Simulation summary

Calculations on a 2D sheet of ordered W0.5Mo0.5SeTe (space group Pm) (1L nanosheet) with rev-vdW-DF2 yield an IP of 5.12 eV.

With DFT (PBEsol), we obtain for ordered Na2Si0.5Ge0.5S2O (space group Cm) (remark: doubtful: it includes the strain energy of another functional's geometry) a heat of formation of -1.35 eV/atom.

With DFT (PBE), we obtain for the PtRu2GaAl2 (100) surface (space group Cmmm) (4.2 Å thin film) a surface energy σ of 1.99 J/m².

With DFT (PBE), we obtain for the (110) surface plane of disilicon dinitride oxide (Si2N2O) (space group Cmc21) (14.2 Å thin film) a surface energy σ of 1.81 J/m².

With DFT (PBE), we obtain for a (110) film of NiFe (about 9 Å thick ({100} on the underlying cubic axes), with Mn for the outermost Fe) a N(E) within ~0.2 eV of EF of 0.803 states/eV per atom and a maximum atom-resolved spin moment of 3.797 μB.

With DFT (PBE), we obtain for CaCdSbI (space group Pmm2) a unit cell dimension a of 4.975 Å, a lattice parameter b of 5.366 Å, a c-axis lattice parameter of 6.737 Å, a crystallographic density Dx of 3.704 g/cc, an average nearest-neighbor distance of 2.924 Å and an average distance between Sb and its 4 nearest neighbours of 2.918 Å.

With hybrid DFT (HSE06), we obtain for CuPN2 (space group I-42d) a calculated Eg^dir of 3.687 eV.

Calculations on Au at the Pt position in fluorite-type PtGa2 (sublattice concentration 1/8) with DFT (LDA) (remark: doubtful) yield a N(E) within ~0.4 eV of EF of 0.435 states/eV per atom.

With rigid-ion Morse (force field), we obtain for the ordered Sr0.5Ca0.5O (11-20) surface (space group P-6m2) (6.8 Å thin film) a surface energy σ of 1.12 J/m².

Calculations on a neutral Ir-on-Al antisite in Ir3Al (space group Pm-3m) (32-atom cell, Ir-rich) with TPSS (remark: doubtful: it includes the strain energy of another functional's geometry) yield a formation energy of -0.63 eV.

With DFT (PBEsol), we obtain for Si at the Bi position in In3AlAs3Bi (space group Amm2) (sublattice concentration 1/4) a substitution energy of 0.06 eV.

With PET-MAD-S 1.6+D3(BJ) (machine-learned potential), we obtain for zinc silicon nitride (ZnSiN2) (space group R3m) an atomic volume of 10.3 A^3/atom.

With DFT (PBEsol), we obtain for Zr2CN (space group R-3m) a N(E) within ~0.2 eV of EF of 0.252 states/eV per atom and a ⟨vF⟩ of 8.175 10⁵ m/s.

Calculations on Cu at the Mg position in ordered Mg0.25Zn0.75O (space group P3m1) (sublattice concentration 1/4) with PET-OMat-S (machine-learned potential) yield a substitution energy of 4.89 eV.

Calculations on Ta at the W position in NbWS2Se2 (space group P3m1) (sublattice concentration 1/4) with PBE+D3(BJ) yield a unit cell dimension a of 3.309 Å, a c-axis lattice parameter of 12.27 Å, an avg. dopant–NN distance (6 neighbors) of 2.516 Å and a relative change in mean atomic volume of 1.125 %.

Calculations on CdSnI4 (space group C2/m) with rev-vdW-DF2 yield a crystallographic density Dx of 5.320 g/cc, an average nearest-neighbor distance of 3.060 Å, a unit cell dimension a of 14.08 Å, a lattice parameter b of 4.354 Å, a c-axis lattice parameter of 7.652 Å and a β angle of the conventional unit cell of 100.5 degrees.